With DFT (r2SCAN), we obtain for InCoSc2 (Cmmm, no. 65) (remark: doubtful: it relaxed to a cell whose proportions differ from the given one's by over 8%) a mean density of states in a window of roughly ±0.4 eV centred on E_F of 0.430 states/eV per atom, a degree of spin polarisation around E_F of 8.52 % and a largest single-site spin moment (m_max) of 1.555 μB. With BEEF-vdW, we obtain for Ta2FeCoNi4 (Cmmm) a mean density of states in a window of roughly ±0.4 eV centred on E_F of 0.824 states/eV per atom, a degree of spin polarisation around E_F of -47.45 %, a largest single-site spin moment (m_max) of 1.807 μB and a ΔH_mix relative to TaCoNi2 (I4/mmm) and TaFeNi2 (I4/mmm) of 4.593 meV atom⁻¹. With DFT-PBEsol, we obtain for Al8HfSc3 (P3m1, no. 156) a mean density of states in a window of roughly ±0.4 eV centred on E_F of 0.543 states/eV per atom, a Hill shear modulus of 76.09 GPa, a Hill Young's modulus E_H of 181.9 GPa, a C11 of 212.2 GPa, a C12 of 44.78 GPa and a C13 of 48.83 GPa. With hybrid DFT (HSE06), we obtain for W2Ca3N6 (I4/mmm, no. 139) (biaxial ε_∥ = -3.6%, (001) plane) a mean density of states in a window of roughly ±0.4 eV centred on E_F of 0.059 states/eV per atom, a strain energy per atom of 41.31 meV atom⁻¹ and a mean in-plane stress (negative in compression) of -13.87 GPa. Calculations on Ir3Cu (Cmmm, no. 65) with DFT (LDA) yield a mean density of states in a window of roughly ±0.4 eV centred on E_F of 1.321 states/eV per atom. With hybrid DFT (HSE06), we obtain for Fe3YLa2Si6 (C2/m, no. 12) a mean density of states in a window of roughly ±0.4 eV centred on E_F of 0.546 states/eV per atom. Calculations on CoNiS2 (P-4m2, no. 115) with optB88-vdW yield a mean density of states in a window of roughly ±0.4 eV centred on E_F of 1.037 states/eV per atom and a largest single-site spin moment (m_max) of 1.270 μB. Calculations on BaSrLa2Ag8 (Immm) with DFT (r2SCAN) yield a mean density of states in a window of roughly ±0.4 eV centred on E_F of 0.615 states/eV per atom. With hybrid DFT (HSE06), we obtain for B2 RuSc a mean density of states in a window of roughly ±0.4 eV centred on E_F of 0.533 states/eV per atom. With SG4, we obtain for Sc2PSe (C2/m) a mean density of states in a window of roughly ±0.4 eV centred on E_F of 0.371 states/eV per atom. Calculations on Pd2Ni4Mg3Sb3 (Imm2, no. 44) with hybrid DFT (HSE06) yield a mean density of states in a window of roughly ±0.4 eV centred on E_F of 0.281 states/eV per atom and a ΔH_mix relative to MgPd2Sb (Fm-3m) and MgNi2Sb (Fm-3m) of 23.50 meV atom⁻¹. Calculations on WVSi4 (P4/nmm) with DFT (LDA) yield a mean density of states in a window of roughly ±0.4 eV centred on E_F of 0.305 states/eV per atom. With DFT-PBEsol, we obtain for In4Ga2NPSb4 (Pmm2) a mean density of states in a window of roughly ±0.4 eV centred on E_F of 0.157 states/eV per atom and a largest normal-mode wavenumber at the simulation cell's Brillouin-zone center of 483.6 cm^-1. With LAK, we obtain for V2Ta2Si4SbP3 (I4mm, no. 107) a mean density of states in a window of roughly ±0.4 eV centred on E_F of 0.231 states/eV per atom. Calculations on Ti3V3C2N4 (P3m1) with DFT (LDA) yield a mean density of states in a window of roughly ±0.4 eV centred on E_F of 0.479 states/eV per atom. Calculations on AuCaP (Amm2, no. 38) with DFT (r2SCAN) yield a mean density of states in a window of roughly ±0.4 eV centred on E_F of 0.212 states/eV per atom and a largest normal-mode wavenumber at the simulation cell's Brillouin-zone center of 340.6 cm^-1. With DFT (r2SCAN), we obtain for Sn2Ba (P63/mmc, no. 194) a mean density of states in a window of roughly ±0.4 eV centred on E_F of 0.281 states/eV per atom, a Drude plasma frequency for light polarized in the basal plane of 1.845 eV, a directionally averaged resistivity–mean free path product of 81.37 10⁻¹⁶ Ω m², a basal-plane ρλ of 72.45 10⁻¹⁶ Ω m² and an out-of-plane (c-axis) ρλ product of 108.0 10⁻¹⁶ Ω m². Calculations on ZnPd2Nb (Fmmm, no. 69) (cell parameters taken from VPd2Zn) with DFT (r2SCAN) yield a mean density of states in a window of roughly ±0.4 eV centred on E_F of 0.771 states/eV per atom and a largest normal-mode wavenumber at the simulation cell's Brillouin-zone center of 257.3 cm^-1. Calculations on Nb3Ta3S4 (Amm2, no. 38) with vdW-DF2 (remark: doubtful) yield a mean density of states in a window of roughly ±0.4 eV centred on E_F of 0.516 states/eV per atom. With GAM, we obtain for Sn9Si (I-4, no. 82) a mean density of states in a window of roughly ±0.4 eV centred on E_F of 0.097 states/eV per atom. Calculations on La2Y2PSbBi2 (P2/m) with DFT (r2SCAN) yield a mean density of states in a window of roughly ±0.4 eV centred on E_F of 0.149 states/eV per atom. Calculations on Sn3TiS7Te (P3m1) with DFT (LDA) yield a mean density of states in a window of roughly ±0.4 eV centred on E_F of 0.216 states/eV per atom. With r2SCAN+rVV10, we obtain for Ni2IrCo5Si4 (I-42m, no. 121) a mean density of states in a window of roughly ±0.4 eV centred on E_F of 0.905 states/eV per atom and a ΔH_mix relative to Ir3NiSi2 (P-4m2) and Co3NiSi2 (P-4m2) of 6.820 meV atom⁻¹. Calculations on Al6WNbTi4 (C2/m, no. 12) with MS-PBEl yield a mean density of states in a window of roughly ±0.4 eV centred on E_F of 0.662 states/eV per atom.